When ThNiSi in I41md is calculated with r2SCAN+rVV10, the ΔE_f is -0.83 eV/atom. When RbLiSe in P4/nmm is calculated with DFT-r2SCAN, the ΔE_f is -1.38 eV/atom. We ran DFT-r2SCAN on SrGe2O in P6_3mc and found that its calculated E_P at the smallest direct gap is 0.00 eV and its calculated optical absorption edge minus bandgap is 0.10 eV. When Hf2V3Os in P6_3/mmc (temperature: 1600) is calculated with PET-MAD, by classical dynamics at 300 K, the α_L(300 K) from MD with a universal MLIP is 7.6 ×10⁻⁶ K⁻¹. When Ga3Al2P3S3 in Pmm2 is calculated with r2SCAN, averaged at 300 K, the mean hole effective mass m_h* is 1.31 m₀. When La2Ni2CuBi4 in P4mm (nonmagnetic calculation) is calculated with r2SCAN+rVV10, the ρ_calc is 9.92 g/cc, the E_coh is 4.12 eV/atom and the electronic DOS g(E_F) is 0.434 per eV per atom. When KSeS in I-42d is calculated with DFT-HSE06, the calculated minimum direct band gap is 2.21 eV. When YZnAl in P-3m1 is calculated with DFT (LDA), the magnetic moment per atom is 0.00 μB/atom. When CsLiMoSe4 in I-4 is calculated with r2SCAN+rVV10, the ΔE_f is -0.92 eV/atom. When KAgTe in P6_3/mmc is calculated with r2SCAN+rVV10, the V/N is 30.7 Å³ per atom. We ran DFT-PBEsol on PrPd2Hg4Tl3 in I-4m2 and found that its V/N is 23.5 Å³ per atom. We ran PBEsol, for the best-conducting or the mean polarisation on Mg3Pd4Sb4 in P-43m (wavelength: 633, thickness: 10) and found that its energy of the first plasmon for the polarisation of highest conductivity or averaged over polarisations is 2.33 eV. We ran DFT-r2SCAN on AgPbMgF5 in P-1 (remark: without LO-TO splitting) and found that its maximum zone-center phonon frequency (no LO-TO splitting) is 540 1/cm. We ran phonons alone in PBEsol, at 300 K on NaAuCd4As2 in R-3m and found that its electron mean free path at 300 K is 21.9 nm. When InSnF5 in P4 is calculated with r2SCAN+rVV10, the maximum zone-center phonon frequency without the nonanalytic correction is 539 1/cm, the frequency of the most intense Raman mode in the 120–400 cm⁻¹ range is 131 1/cm, the scattering efficiency S of the strongest band at Raman shifts from 120 to 400 cm⁻¹ is 14.1 10⁻⁹ per cm and steradian, the total Raman scattering efficiency in the 120–400 cm⁻¹ range (excluding LO modes) is 27.9 10⁻⁹ per cm and steradian and the peak area of the strongest Raman mode in the 120–400 cm⁻¹ region normalized to the area of the entire spectrum is 17 %. We ran DFT-r2SCAN on LiTa3N4 in Pnnm and found that its V/N is 10.1 Å³ per atom. We ran linear response in r2SCAN on La2Ru4BP3 in P4mm and found that its EPC constant λ is 0.51. We ran a learned potential, harmonic, on a structure that the potential relaxed and DFT didn't on Bi4Re2O13 in Pc and found that its MLIP-predicted lowest ω_opt(Γ) (< 0 if imaginary) is 23 1/cm, its highest Γ-point phonon frequency without LO-TO splitting (machine-learning potential) is 987 1/cm, its minimum phonon frequency over cell-doubling q-points with a machine-learned interatomic potential (negative values denote imaginary frequencies) is 15 1/cm, its frequency of the most unstable phonon mode with a machine-learned interatomic potential (negative, or 0 if all modes are stable) is 0 1/cm, its highest phonon frequency from a machine-learned interatomic potential is 988 1/cm and its MLIP-predicted mean phonon wavenumber is 333 1/cm. When Hf2CoCuSn2 in I-42d is calculated with DFT-r2SCAN, the ρ_calc is 10.48 g/cc, the energy relative to competing phases is -102 meV per atom and the E_coh is 5.10 eV/atom. When W4Tc in I4/m is calculated with time-dependent LDA, the energy of the dominant peak in the electron energy-loss spectrum from time-dependent DFT is 25.8 eV. When LaCuGa3 in I4mm is calculated with anisotropic Eliashberg theory in PBEsol, the superconducting transition temperature from anisotropic Eliashberg theory is 0.1 K. We ran DFT-r2SCAN on Mg3Pt3ZnGe3 in P3m1 and found that its ρ_calc is 8.97 g/cc, its energy relative to competing phases is 29 meV per atom, its E_coh is 4.10 eV/atom and its electronic DOS g(E_F) is 0.24 per eV per atom. When Cs2BrClF2 in Cmmm is calculated with DD-r2SCANH with spin-orbit coupling, the calculated energy band gap is 6.01 eV. When CaMg2Ag in Pnma is calculated with DFT-r2SCAN, the ρ_calc is 3.32 g/cc, the energy relative to competing phases is -4 meV per atom, the E_coh is 2.31 eV/atom and the electronic DOS g(E_F) is 0.37 per eV per atom. We ran r2SCAN+rVV10 on PbHg2Br3Cl3 in R3 and found that its magnetic moment per atom is 0.00 μB/atom. When Li3CuS2 in Ibam is calculated with DFT-HSE06, the ΔE_f is -1.18 eV/atom. We ran DFT-PBEsol on YCdPb in I4/mmm and found that its ρ_calc is 8.89 g/cc and its electronic DOS g(E_F) is 0.32 per eV per atom. We ran r2SCAN+D4 on GeSe2 in Pna21 and found that its ρ_calc is 4.72 g/cc and its energy relative to competing phases is 25 meV per atom. As measured, GeSe2 (amorphous) has a density of 4.22 g/cm³. We ran r2SCAN, from the Fermi surface on LaIrSiN in P4/nmm and found that its mean free-carrier plasma frequency ω_pl is 3.85 eV. When NaPF6 in P6_3 is calculated with r2SCAN+rVV10, the lowest zone-center optical phonon frequency is 28 1/cm and the highest zone-centre phonon wavenumber with the longitudinal-optical (LO) correction is 919 1/cm. When Nb2Se3Cl4 in P1 is calculated with DFT-HSE06, the calculated energy band gap is 2.14 eV. When 1T-NbTe2 in P-3m1 is calculated with r2SCAN, from the Fermi surface, the mean free-carrier plasma frequency ω_pl is 3.80 eV.